Relaxed structures from a DFT study of Na on Cd's site in CdTe (F-43m)

They can include metastable forms and reference structures, such as a clean host or a free molecule. Learned potentials proposed many of the starting structures, and made any amorphous part.

A periodic cell (Cd127NaTe128, charge -1), relaxed in r2SCAN:
256
Lattice="-13.1149 13.1149 13.1149 13.1149 -13.1149 13.1149 13.1149 13.1149 -13.1149" pbc="T T T"
Cd 13.124 9.868 -9.869
Te 8.217 8.213 -8.201
Te 14.746 8.215 -8.211
Te 11.482 11.494 -8.218
Cd 6.581 6.575 -6.557
Cd 13.119 6.572 -6.564
Cd 9.858 9.857 -6.569
Cd 6.579 13.137 -6.568
Cd 19.681 6.54 -6.534
Te 8.197 4.916 -4.916
Te 14.755 4.931 -4.921
Te 11.48 8.208 -4.918
Te 4.994 8.272 -4.928
Te 8.238 11.516 -4.926
Te 4.93 14.758 -4.917
Cd 6.534 3.284 -3.277
Cd 9.835 6.562 -3.285
Cd 16.399 6.564 -3.271
Cd 13.12 9.845 -3.275
Cd 6.613 9.891 -3.273
Cd 3.284 13.114 -3.285
Cd 9.863 13.141 -3.268
Cd 6.567 16.397 -3.274
Cd 3.285 19.677 -3.269
Cd 3.421 6.699 -3.183
Te 11.475 4.912 -1.652
Te 21.303 1.654 -1.6
Te 4.927 4.902 -1.598
Te 18.038 4.921 -1.644
Te 1.624 8.204 -1.599
Te 8.203 8.199 -1.638
Te 14.757 8.207 -1.631
Te 4.92 11.48 -1.638
Te 11.486 11.485 -1.626
Te 8.207 14.763 -1.625
Te 4.929 18.035 -1.63
Te 1.642 21.316 -1.641
Cd 3.153 3.167 -0.116
Cd 13.113 0.014 -0.014
Cd 19.667 0.01 0.006
Cd 9.831 3.274 -0.009
Cd 16.399 3.285 -0.009
Cd 6.563 6.548 0.007
Cd 13.117 6.545 -0.014
Cd 3.269 9.841 0.006
Cd 9.84 9.832 -0.001
Cd 6.553 13.117 -0.001
Cd 3.266 16.395 -0.014
Te 8.192 -1.638 1.638
Te 14.757 -1.618 1.625
Te 21.314 -1.637 1.635
Te 11.475 1.642 1.638
Te 18.024 1.646 1.643
Te 4.888 1.652 1.597
Te 1.63 4.911 1.582
Te 8.206 4.912 1.644
Te 14.756 4.917 1.638
Te 4.915 8.194 1.635
Te 11.475 8.176 1.626
Te 1.633 11.484 1.643
Te 8.188 11.465 1.629
Te -1.638 14.753 1.638
Te 4.897 14.752 1.625
Te 1.638 18.033 1.638
Te -1.633 21.302 1.644
Cd 3.277 0.001 3.245
Cd 22.979 0.029 3.232
Cd -0.001 3.278 3.215
Cd 6.526 3.27 3.245
Cd 19.703 3.287 3.245
Cd 3.249 6.529 3.231
Cd -0.008 9.805 3.245
Cd 6.561 -3.282 3.283
Cd 19.683 -3.269 3.276
Cd 13.106 -3.241 3.259
Cd 9.827 0.006 3.277
Cd 16.393 0.009 3.283
Cd 13.116 3.279 3.278
Cd 9.838 6.549 3.284
Cd 16.403 6.552 3.278
Cd 6.548 9.826 3.275
Cd 13.126 9.8 3.26
Cd -3.273 13.105 3.278
Cd 3.27 13.115 3.283
Cd 9.823 13.101 3.273
Cd 0 16.393 3.278
Cd 6.522 16.402 3.26
Cd -3.27 19.671 3.284
Cd 3.274 19.681 3.278
Te 8.195 -4.915 4.94
Te 14.785 -4.855 4.869
Te 4.912 -1.633 4.907
Te 11.466 -1.631 4.921
Te 18.05 -1.619 4.913
Te 1.634 1.643 4.89
Te 8.178 1.648 4.904
Te 14.753 1.644 4.925
Te 21.329 1.647 4.898
Te -1.637 4.914 4.89
Te 4.899 4.911 4.896
Te 11.479 4.915 4.926
Te 18.052 4.911 4.905
Te 1.631 8.178 4.897
Te 8.18 8.176 4.913
Te 14.765 8.189 4.922
Te 11.447 11.413 4.87
Te -1.632 11.456 4.905
Te 4.898 11.458 4.912
Te -4.909 14.744 4.922
Te 8.136 14.724 4.87
Te 1.636 14.756 4.925
Te -1.635 18.03 4.926
Te 4.911 18.043 4.92
Cd 3.278 -3.272 6.55
Cd 0.008 0.011 6.538
Cd 6.551 0.001 6.55
Cd -3.268 3.288 6.539
Cd 3.267 3.269 6.538
Cd 9.822 3.276 6.549
Cd -0.011 6.546 6.538
Cd 6.537 6.535 6.544
Cd 3.257 9.815 6.545
Cd -0.003 13.099 6.55
Cd 13.263 -6.459 6.624
Cd 9.854 -3.287 6.581
Cd 16.412 -3.256 6.558
Cd 13.112 0 6.562
Cd 16.409 3.282 6.551
Cd -6.552 6.557 6.552
Cd 13.119 6.558 6.564
Cd -3.278 9.83 6.552
Cd 9.819 9.813 6.557
Cd 16.377 9.844 6.582
Cd 12.967 13.018 6.628
Cd -6.565 13.131 6.582
Cd 6.535 13.096 6.557
Cd 9.741 16.247 6.626
Cd -3.278 16.39 6.564
Cd 3.28 16.397 6.562
Te 8.21 -8.188 8.216
Te 4.912 -4.914 8.191
Te 11.467 -4.932 8.215
Te 1.637 -1.632 8.192
Te 8.193 -1.633 8.192
Te 14.753 -1.639 8.198
Te 4.911 1.641 8.193
Te 11.462 1.639 8.194
Te -1.628 1.651 8.188
Te -4.911 4.916 8.194
Te 1.627 4.906 8.188
Te 8.186 4.914 8.196
Te 14.768 4.918 8.195
Te -8.192 8.191 8.194
Te -1.638 8.189 8.194
Te 4.878 8.156 8.187
Te 11.478 8.197 8.199
Te 8.121 11.398 8.185
Te -4.913 11.471 8.195
Te 1.636 11.464 8.197
Te -8.21 14.745 8.216
Te -1.639 14.74 8.195
Te 4.918 14.756 8.198
Te 14.941 -8.01 8.272
Te 11.29 14.569 8.277
Cd 6.567 -3.289 9.831
Cd 13.121 -3.303 9.836
Cd 3.279 -0.001 9.837
Cd 9.83 -0.005 9.843
Cd 0 3.278 9.842
Cd 6.549 3.274 9.839
Cd 13.115 3.278 9.819
Cd 3.253 6.53 9.845
Cd -3.279 6.557 9.839
Cd 9.832 6.558 9.829
Cd -6.569 9.847 9.836
Cd -0.004 9.827 9.84
Cd 6.502 9.78 9.84
Cd 13.11 9.859 9.838
Cd -3.284 13.109 9.845
Cd 3.28 13.11 9.829
Cd 0.001 16.394 9.819
Cd 6.581 16.387 9.836
Cd 9.694 12.97 9.931
Cd 9.93 -6.652 9.954
Cd -9.934 13.212 9.953
Te 11.659 -8.382 11.255
Te 8.21 -4.931 11.454
Te 4.922 -1.643 11.473
Te 11.473 -1.645 11.471
Te 1.641 1.639 11.485
Te 8.187 1.637 11.483
Te 14.748 1.637 11.463
Te -1.639 4.918 11.485
Te 4.909 4.908 11.488
Te 11.482 4.919 11.463
Te -4.921 8.2 11.475
Te 1.631 8.187 11.488
Te 8.195 8.191 11.476
Te -8.212 11.491 11.455
Te -1.641 11.466 11.484
Te 4.914 11.474 11.476
Te 11.49 11.466 11.517
Te -4.923 14.752 11.473
Te 1.642 14.761 11.463
Cd 13.224 -12.99 12.998
Cd 9.959 -9.724 12.997
Cd 13 -6.682 12.998
Cd 6.575 -6.554 13.11
Cd 3.283 -3.266 13.129
Cd 9.833 -3.296 13.11
Cd 0.003 0.01 13.137
Cd 6.546 -0.004 13.128
Cd 13.109 -0.006 13.106
Cd -3.267 3.28 13.138
Cd 3.27 3.277 13.136
Cd 9.849 3.276 13.101
Cd 0 6.547 13.137
Cd -6.545 6.561 13.13
Cd 6.562 6.554 13.113
Cd 13.12 6.562 13.107
Cd -3.282 9.825 13.129
Cd 3.277 9.84 13.113
Cd 9.845 9.83 13.122
Cd -9.833 9.855 13.111
Cd -6.577 13.112 13.11
Te 11.481 -11.468 14.696
Te 8.225 -8.209 14.711
Te 11.487 -4.948 14.712
Te 8.218 4.919 14.741
Te 4.929 8.207 14.743
Te -11.489 11.506 14.711
Te 4.922 -4.919 14.753
Te 1.646 -1.625 14.78
Te 8.197 -1.643 14.753
Te -1.628 1.648 14.789
Te 4.905 1.633 14.779
Te -4.903 4.923 14.78
Te 1.632 4.909 14.788
Te -8.198 8.201 14.753
Te -1.644 8.183 14.779
Cd 9.835 -6.558 16.361
Cd 6.554 -3.276 16.398
Cd 3.274 0.007 16.446
Cd 6.596 3.268 16.374
Cd -3.272 6.553 16.444
Cd 3.294 6.572 16.386
Cd 0.003 3.278 16.458
Te 8.201 -4.923 18.024
Te 4.983 4.948 17.983
Te 4.921 -1.642 18.056
Te 1.638 1.643 18.149
Te -1.635 4.916 18.145
Cd 3.379 3.428 19.74
Na -0.003 3.279 20.234
Te 1.648 -1.627 21.332
Te 1.454 1.824 24.372

A periodic cell (Cd127NaTe128, charge -1), relaxed in HSE06:
256
Lattice="-13.1276 13.1276 13.1276 13.1276 -13.1276 13.1276 13.1276 13.1276 -13.1276" pbc="T T T"
Cd 13.127 9.846 -9.845
Cd 9.848 13.138 -9.848
Te 11.49 11.492 -8.208
Te 8.205 14.77 -8.203
Cd 6.561 6.567 -6.563
Cd 9.854 9.844 -6.573
Cd 16.399 9.849 -6.573
Cd 6.566 13.129 -6.567
Te 8.199 4.93 -4.918
Te 14.769 4.923 -4.924
Te 4.921 8.203 -4.922
Te 11.488 8.203 -4.924
Te 18.036 8.205 -4.936
Te 8.217 11.488 -4.936
Cd 6.558 3.287 -3.277
Cd 13.128 3.299 -3.265
Cd 3.271 6.574 -3.27
Cd 9.844 6.566 -3.279
Cd 16.406 6.563 -3.284
Cd 6.58 9.844 -3.299
Cd 13.127 9.846 -3.281
Cd 3.288 13.133 -3.282
Cd 9.847 13.129 -3.284
Cd 6.568 16.415 -3.287
Cd 3.282 19.694 -3.284
Te 4.954 11.493 -1.673
Te 1.642 1.642 -1.64
Te 8.199 1.646 -1.634
Te 14.769 1.64 -1.642
Te 4.919 4.926 -1.639
Te 11.486 4.936 -1.627
Te 18.043 4.919 -1.645
Te 1.643 8.202 -1.627
Te 8.204 8.204 -1.64
Te 14.77 8.208 -1.639
Te 11.483 11.485 -1.639
Te 8.21 14.774 -1.645
Te 4.927 18.058 -1.645
Te 1.637 21.33 -1.639
Cd -0.003 0.01 0.003
Cd 6.56 0.001 0.003
Cd 19.688 -0.002 0
Cd 3.272 3.294 0.009
Cd 9.844 3.285 0.003
Cd 16.406 3.28 -0.001
Cd 22.967 3.283 -0.006
Cd 6.551 6.574 0.009
Cd 13.129 6.573 0.01
Cd 19.691 6.559 -0.005
Cd 9.836 9.849 0.003
Cd 3.292 9.889 -0.009
Cd 0.044 13.138 -0.011
Cd 6.562 13.133 -0.005
Cd 13.124 13.119 0.009
Cd 3.287 16.409 -0.006
Cd 0.002 19.682 0.004
Cd 3.272 22.971 0.01
Te 1.636 -1.635 1.645
Te 21.334 -1.638 1.644
Te 4.921 1.642 1.64
Te 11.488 1.64 1.639
Te 18.037 1.629 1.641
Te -1.64 1.652 1.643
Te 1.644 4.937 1.639
Te 8.203 4.924 1.64
Te 14.77 4.925 1.644
Te 21.3 4.892 1.634
Te 4.908 8.202 1.639
Te 11.481 8.209 1.645
Te 8.194 11.485 1.643
Te 1.708 11.555 1.572
Te 4.954 14.801 1.635
Te 11.483 14.767 1.644
Te 1.639 18.041 1.643
Te -1.638 21.328 1.645
Te 4.92 21.331 1.644
Cd 3.29 13.137 3.238
Cd 6.563 -3.281 3.282
Cd 13.127 -3.282 3.282
Cd 19.691 -3.281 3.282
Cd 3.278 0.01 3.285
Cd 9.855 -0.01 3.28
Cd 16.399 -0.009 3.284
Cd 0 3.312 3.282
Cd 6.58 3.265 3.281
Cd 13.126 3.282 3.282
Cd 19.674 3.266 3.284
Cd 3.292 6.553 3.325
Cd 9.835 6.567 3.285
Cd 16.418 6.567 3.279
Na 0.001 9.845 3.287
Cd 6.534 9.846 3.282
Cd 13.126 9.846 3.282
Cd -3.293 13.139 3.324
Cd 9.835 13.125 3.279
Cd -0.001 16.381 3.282
Cd 6.579 16.426 3.284
Cd -3.28 19.683 3.285
Cd 3.278 19.682 3.28
Te 8.205 -4.92 4.925
Te 14.764 -4.919 4.928
Te 4.92 -1.638 4.921
Te 11.49 -1.645 4.928
Te 18.048 -1.643 4.925
Te 8.218 1.627 4.924
Te 14.765 1.64 4.925
Te 1.638 1.651 4.922
Te -1.645 4.938 4.925
Te 4.955 4.89 4.93
Te 11.483 4.925 4.92
Te 18.05 4.925 4.925
Te -4.909 8.203 4.926
Te 8.193 8.207 4.922
Te 14.773 8.209 4.919
Te 4.907 11.49 4.925
Te 11.481 11.483 4.919
Te 1.642 14.753 4.926
Te 8.203 14.768 4.924
Te -1.64 18.041 4.921
Te 4.921 18.05 4.925
Te -4.922 21.331 4.921
Te 1.636 21.328 4.919
Te 1.712 8.134 4.994
Te -1.712 11.556 4.991
Cd 13.124 -6.561 6.573
Cd 9.848 -3.285 6.574
Cd 16.406 -3.279 6.573
Cd 0.001 0.01 6.562
Cd 6.566 -0.002 6.565
Cd 13.13 -0.003 6.574
Cd -3.273 3.296 6.554
Cd 3.287 3.283 6.57
Cd 9.847 3.28 6.565
Cd 16.41 3.285 6.561
Cd -6.552 6.574 6.554
Cd 0.041 6.554 6.575
Cd 6.562 6.558 6.571
Cd 13.124 6.574 6.554
Cd 3.291 9.803 6.575
Cd 9.835 9.844 6.561
Cd -3.292 9.89 6.574
Cd -6.563 13.133 6.569
Cd -0.045 13.137 6.573
Cd 6.55 13.118 6.554
Cd 13.128 13.119 6.555
Cd -3.288 16.409 6.57
Cd 3.271 16.397 6.554
Cd 9.844 16.407 6.562
Cd -0.004 19.683 6.561
Cd 6.56 19.69 6.562
Te 14.769 -8.203 8.205
Te 11.488 -4.921 8.215
Te 1.637 -1.638 8.203
Te 8.205 -1.639 8.206
Te 14.766 -1.642 8.215
Te -1.644 1.643 8.204
Te 4.927 1.634 8.21
Te 11.484 1.64 8.206
Te 18.055 1.646 8.198
Te -4.921 4.926 8.202
Te 1.647 4.891 8.237
Te 8.211 4.918 8.21
Te 14.768 4.937 8.191
Te -8.205 8.204 8.204
Te -1.644 8.203 8.191
Te 4.955 8.199 8.238
Te 11.484 8.208 8.203
Te -4.956 11.494 8.238
Te 1.642 11.489 8.19
Te 8.203 11.489 8.204
Te -1.648 14.801 8.238
Te 4.919 14.766 8.202
Te 11.485 14.756 8.192
Te 8.199 18.046 8.199
Cd 9.84 -6.569 9.847
Cd 6.546 -3.28 9.829
Cd 3.282 -0.002 9.849
Cd 13.125 3.299 9.829
Cd -3.273 6.574 9.834
Cd 3.287 6.559 9.845
Cd 9.848 6.563 9.849
Cd 0 9.846 9.818
Cd 13.127 9.846 9.846
Cd -9.849 13.129 9.848
Cd -3.289 13.134 9.846
Cd 3.271 13.118 9.833
Cd 9.844 13.125 9.843
Cd 6.557 16.405 9.841
Cd 13.127 -3.282 9.875
Cd 9.854 -0.01 9.859
Cd -0.002 3.266 9.863
Cd 6.568 3.277 9.851
Cd -6.582 9.844 9.862
Cd 6.58 9.848 9.863
Te 11.48 -8.236 11.455
Te 8.172 -4.929 11.455
Te 4.923 -1.639 11.488
Te 11.484 -1.638 11.501
Te 1.64 1.628 11.5
Te 8.207 1.639 11.49
Te 14.775 1.674 11.453
Te -1.643 4.924 11.487
Te 4.927 4.919 11.494
Te 11.484 4.922 11.488
Te -4.923 8.204 11.486
Te 1.639 8.206 11.478
Te 8.218 8.205 11.501
Te -8.219 11.487 11.5
Te -1.64 11.485 11.477
Te 4.921 11.489 11.487
Te 11.488 11.489 11.489
Te 8.199 14.763 11.482
Cd 13.085 -6.573 13.119
Cd 3.291 -3.284 13.131
Cd 9.836 -3.325 13.117
Cd 6.576 -0.01 13.138
Cd -3.281 3.285 13.127
Cd 3.282 3.28 13.13
Cd 9.855 3.269 13.138
Cd -6.562 6.567 13.127
Cd 0.002 6.567 13.119
Cd 6.566 6.563 13.13
Cd -3.28 9.848 13.119
Cd 3.279 9.844 13.119
Cd 9.854 9.848 13.137
Cd -0.004 13.125 13.118
Te 11.419 -4.99 14.701
Te 4.932 -4.921 14.771
Te 1.645 -1.645 14.773
Te 8.219 -1.638 14.765
Te 4.923 1.64 14.767
Te 11.485 1.627 14.765
Te -4.911 4.936 14.768
Te 1.638 4.925 14.767
Te 8.205 4.923 14.767
Te -1.638 8.209 14.764
Te 4.921 8.208 14.767
Te -4.922 11.484 14.767
Te 1.636 11.483 14.764
Cd 9.835 -6.572 16.365
Cd 6.593 -3.281 16.41
Cd 3.29 -0.003 16.413
Cd -0.001 3.282 16.41
Cd 6.546 3.299 16.408
Cd -3.274 6.573 16.412
Cd 3.272 6.573 16.408
Te 4.932 -1.642 18.049
Te 1.642 1.639 18.048
Te 8.172 1.673 18.057
Te -1.639 4.925 18.053
Te 4.909 4.936 18.051
Cd 3.29 -3.279 19.689
Cd 3.279 3.284 19.692
Te 1.642 -1.643 21.331
Te 4.916 1.646 21.337
Cd 0.001 3.266 22.957

A periodic cell (Cd127NaTe128, charge -1), relaxed in DD-r2SCAN (13.3% exact exchange):
256
Lattice="-13.0835 13.0835 13.0835 13.0835 -13.0835 13.0835 13.0835 13.0835 -13.0835" pbc="T T T"
Cd 13.083 9.812 -9.813
Cd 9.814 13.093 -9.815
Te 11.451 11.453 -8.181
Te 8.177 14.719 -8.175
Cd 9.822 9.809 -6.551
Cd 16.344 9.815 -6.552
Cd 6.539 6.543 -6.541
Cd 6.543 13.084 -6.543
Te 8.173 4.912 -4.902
Te 14.721 4.906 -4.907
Te 4.905 8.175 -4.906
Te 11.45 8.175 -4.908
Te 17.976 8.177 -4.92
Te 8.19 11.447 -4.92
Te 11.445 14.719 -4.907
Te 4.906 21.258 -4.907
Cd 6.537 3.274 -3.267
Cd 13.086 3.288 -3.254
Cd 9.811 6.543 -3.268
Cd 16.352 6.541 -3.273
Cd 3.261 6.551 -3.258
Cd 6.558 9.81 -3.288
Cd 13.083 9.812 -3.271
Cd 3.275 13.088 -3.268
Cd 9.814 13.084 -3.273
Cd 6.545 16.358 -3.275
Cd 3.271 19.626 -3.273
Te 4.938 11.453 -1.667
Te 1.637 1.636 -1.634
Te 8.173 1.639 -1.629
Te 14.721 1.634 -1.636
Te 4.904 4.908 -1.634
Te 11.448 4.92 -1.622
Te 17.983 4.902 -1.639
Te 1.638 8.174 -1.621
Te 8.176 8.175 -1.634
Te 14.721 8.18 -1.634
Te 11.445 11.445 -1.634
Te 8.182 14.722 -1.639
Te 4.909 17.995 -1.639
Te 1.632 21.258 -1.634
Cd -0.003 0.009 0.003
Cd 6.539 0 0.002
Cd 3.261 3.283 0.009
Cd 9.811 3.273 0.002
Cd 16.352 3.268 -0.001
Cd 22.891 3.273 -0.005
Cd 19.627 6.537 -0.004
Cd 6.528 6.551 0.009
Cd 13.086 6.551 0.01
Cd 9.802 9.815 0.003
Cd 3.279 9.855 -0.009
Cd 0.042 13.092 -0.009
Cd 6.539 13.088 -0.004
Cd 13.08 13.073 0.01
Cd 3.275 16.352 -0.005
Cd 0.002 19.615 0.003
Cd 3.26 22.893 0.01
Te 1.631 -1.631 1.639
Te 21.262 -1.634 1.638
Te -1.634 1.645 1.637
Te 4.905 1.635 1.633
Te 11.45 1.633 1.633
Te 17.976 1.622 1.636
Te 1.638 4.92 1.633
Te 8.176 4.907 1.633
Te 14.721 4.908 1.638
Te 21.228 4.874 1.63
Te 4.891 8.174 1.633
Te 11.442 8.181 1.64
Te 8.167 11.446 1.638
Te 1.701 11.515 1.569
Te 11.445 14.717 1.638
Te 4.938 14.751 1.63
Te 1.633 17.98 1.637
Te -1.632 21.255 1.639
Te 4.904 21.258 1.638
Cd 3.279 13.093 3.228
Cd 6.541 -3.271 3.271
Cd 13.083 -3.271 3.271
Cd 19.624 -3.271 3.271
Cd 3.267 0.009 3.273
Cd 9.822 -0.01 3.268
Cd 16.344 -0.01 3.274
Cd -0.001 3.3 3.271
Cd 6.558 3.253 3.268
Cd 13.083 3.271 3.271
Cd 19.607 3.253 3.274
Cd 3.279 6.532 3.314
Cd 9.802 6.544 3.273
Cd 16.363 6.544 3.269
Na -0.001 9.812 3.271
Cd 6.511 9.812 3.271
Cd 13.083 9.812 3.271
Cd -3.281 13.092 3.314
Cd 9.802 13.081 3.269
Cd -0.001 16.324 3.271
Cd 6.558 16.371 3.274
Cd -3.269 19.615 3.273
Cd 3.267 19.615 3.268
Te 8.178 -4.904 4.909
Te 14.714 -4.903 4.911
Te 4.904 -1.634 4.903
Te 11.452 -1.64 4.911
Te 17.987 -1.639 4.909
Te 1.633 1.645 4.904
Te 8.19 1.622 4.906
Te 14.715 1.633 4.909
Te -1.639 4.92 4.909
Te 4.938 4.874 4.911
Te 11.445 4.908 4.904
Te 17.99 4.907 4.909
Te -4.893 8.174 4.909
Te 8.167 8.179 4.904
Te 14.723 8.181 4.902
Te 11.442 11.444 4.902
Te 4.891 11.451 4.909
Te 1.638 14.705 4.909
Te 8.176 14.718 4.909
Te -1.634 17.98 4.904
Te 4.905 17.989 4.909
Te -4.905 21.258 4.904
Te 1.631 21.255 4.902
Te 1.701 8.11 4.973
Te -1.703 11.515 4.973
Cd 0.002 0.009 6.539
Cd 6.543 -0.002 6.542
Cd -3.262 3.283 6.533
Cd 3.275 3.273 6.546
Cd 9.814 3.268 6.542
Cd 16.354 3.273 6.54
Cd 6.539 6.537 6.546
Cd -6.53 6.551 6.533
Cd 13.08 6.551 6.532
Cd 9.802 9.81 6.539
Cd -6.54 13.088 6.547
Cd 6.528 13.074 6.533
Cd 13.086 13.074 6.532
Cd 3.261 16.342 6.533
Cd -3.276 16.352 6.547
Cd 9.811 16.352 6.54
Cd -0.003 19.615 6.539
Cd 6.539 19.624 6.54
Cd 13.08 -6.539 6.552
Cd 9.815 -3.274 6.551
Cd 16.351 -3.269 6.551
Cd 13.085 -0.003 6.551
Cd 0.042 6.532 6.551
Cd 3.279 9.77 6.551
Cd -3.281 9.855 6.551
Cd -0.043 13.093 6.551
Te 14.721 -8.177 8.178
Te 11.449 -4.905 8.187
Te 1.632 -1.633 8.175
Te 8.177 -1.634 8.178
Te 14.716 -1.638 8.187
Te 4.909 1.629 8.181
Te 11.445 1.634 8.178
Te 17.993 1.639 8.171
Te -4.905 4.908 8.176
Te 1.64 4.874 8.209
Te 8.182 4.902 8.181
Te 14.718 4.919 8.164
Te -1.639 8.174 8.163
Te 4.938 8.171 8.209
Te 11.445 8.18 8.176
Te -4.939 11.453 8.209
Te 1.638 11.451 8.163
Te 8.176 11.45 8.176
Te -8.184 14.722 8.181
Te 4.904 14.717 8.176
Te 11.448 14.705 8.164
Te -1.641 14.751 8.209
Te 8.173 17.986 8.171
Cd 9.807 -6.547 9.815
Cd 6.524 -3.269 9.796
Cd 13.083 -3.271 9.843
Cd 3.271 -0.002 9.815
Cd 9.821 -0.01 9.825
Cd -0.003 3.253 9.83
Cd 6.545 3.267 9.816
Cd 13.08 3.288 9.796
Cd 3.275 6.537 9.81
Cd 9.814 6.541 9.815
Cd -3.262 6.551 9.8
Cd -6.56 9.81 9.83
Cd -0.001 9.812 9.783
Cd 6.558 9.815 9.83
Cd 13.083 9.812 9.813
Cd -9.815 13.084 9.815
Cd -3.276 13.088 9.81
Cd 3.261 13.074 9.8
Cd 9.811 13.081 9.81
Cd 6.537 16.35 9.809
Te 11.442 -8.209 11.416
Te 8.145 -4.912 11.416
Te 4.906 -1.633 11.449
Te 8.178 1.633 11.45
Te 14.723 1.667 11.416
Te -1.638 4.907 11.447
Te 11.445 4.905 11.449
Te -4.906 8.175 11.447
Te 1.633 8.179 11.438
Te -1.634 11.446 11.438
Te 4.905 11.45 11.448
Te 11.45 11.45 11.45
Te 8.173 14.713 11.444
Te 11.444 -1.633 11.462
Te 1.634 1.621 11.462
Te 4.909 4.902 11.454
Te 8.19 8.177 11.461
Te -8.191 11.447 11.462
Cd 13.04 -6.551 13.074
Cd 3.28 -3.274 13.086
Cd 9.803 -3.314 13.075
Cd 6.554 -0.01 13.093
Cd -3.27 3.273 13.083
Cd 3.271 3.268 13.085
Cd 9.821 3.258 13.093
Cd -6.54 6.543 13.083
Cd 0.002 6.544 13.074
Cd 6.543 6.541 13.085
Cd -3.269 9.815 13.074
Cd 3.267 9.81 13.074
Cd 9.822 9.815 13.093
Cd -0.003 13.08 13.074
Cd 6.539 13.081 13.083
Te 11.381 -4.973 14.653
Te 4.916 -4.905 14.721
Te 1.64 -1.64 14.723
Te 8.191 -1.633 14.716
Te 4.906 1.634 14.717
Te 11.444 1.621 14.716
Te -4.893 4.919 14.719
Te 1.632 4.908 14.717
Te 8.177 4.906 14.717
Te -1.632 8.181 14.714
Te 4.904 8.18 14.717
Te -4.905 11.445 14.717
Te 1.631 11.444 14.714
Cd 9.803 -6.551 16.312
Cd 6.571 -3.271 16.355
Cd 3.28 -0.003 16.357
Cd -0.001 3.271 16.354
Cd 6.524 3.288 16.352
Cd -3.262 6.551 16.357
Cd 3.26 6.551 16.352
Te 4.916 -1.638 17.988
Te 1.637 1.633 17.987
Te 8.145 1.667 17.995
Te -1.633 4.908 17.992
Te 4.892 4.919 17.99
Cd 3.28 -3.269 19.623
Cd 3.269 3.273 19.626
Te 1.637 -1.639 21.259
Cd 0.002 3.253 22.879
